Within r²SCAN on HSE06 geometries, Ir_i in α-alumina (charge state +2, total spin 1/2, approximate point group Ci (-1)) is found to have a summed spin population Σρ(Al) of 0.00 electrons, a summed spin population Σρ(Ir) of 0.65 electrons and a summed spin population Σρ(O) of 0.35 electrons.
The Hf_Al-H_i complex in wurtzite aluminum nitride [#186] (charge state +1, total spin 1/2, point group approx. Cs) was studied in PBEsol on HSE06 geometries (remark: this charge is never the stable one), where its summed spin population Σρ(Al) equals 0.09 electrons, its summed spin population Σρ(H) equals 0.45 electrons, its summed spin population Σρ(Hf) equals 0.02 electrons and its summed spin population Σρ(N) equals 0.45 electrons.